Computed values

r2SCAN+U run on CuLa₃O₆ (P2/m, No. 10) finished: ΔH_f = -3.0 eV atom⁻¹
r2SCAN run on CaH₃Rh (Pm3̄m, No. 221) finished: V/N = 10 Å³ per atom
derived from diffusion Monte Carlo on cohesion (with LDA's fixed nodes) and from the RPA on formation and cohesion (on r2SCAN's orbitals) run on Br₂Ca₃Si (C2/m, No. 12) finished: cohesive-energy deficit in the random-phase approximation (RPA) = 0.24 eV atom⁻¹
r2SCAN run on MoN₂Ti (Pmmn, No. 59) finished: gravimetric O₂ uptake in the first step = 3.7 %
the RPA on formation and cohesion (on r2SCAN's orbitals) run on AuNTi₂ MAX phase finished: RPA atomization energy per atom = 5.40 eV atom⁻¹
HSE06 run on F₆VZr (Fm3̄m, No. 225) finished: calculated minimum vertical gap between the valence and conduction bands = 3.29 eV
r2SCAN run on B₃Fe₅ (I4/mcm, No. 140) finished: magnetic moment per atom = 1.4 μ_B/atom
r2SCAN run on BaCu₂O₂ (I4₁/amd, No. 141) finished: reaction energy for O₂ evolution = 3.64 eV per molecule, first-step weight loss due to O₂ release = 2.7 %
PBEsol+DMFT at 600 K run on ZrV3O9 (C2), double counting: following, bands: pbesol, kelvin: 600 finished: relative DMFT spectral weight of the magnetic ions at the poorer gap edge (taken as 0 for no gap or a gap set by a wide band) = 17 %
PBEsol+DMFT at 600 K run on CaCrF₅ (C2/c, No. 15) finished: relative DMFT spectral weight of the magnetic ions at the poorer gap edge (taken as 0 for no gap or a gap set by a wide band) = 87 %
r2SCAN+D4 run on C₁₄F₈S₄ (P2₁/c, No. 14) finished: density = 2.10 g cm⁻³, energy relative to the most stable decomposition products = 339 meV atom⁻¹
r2SCAN run on AlCd₂CuSe₄ (I4̄2m, No. 121) finished: density = 5.24 g cm⁻³, energy relative to the most stable decomposition products = 15 meV atom⁻¹, cohesive energy of the solid = 3.21 eV atom⁻¹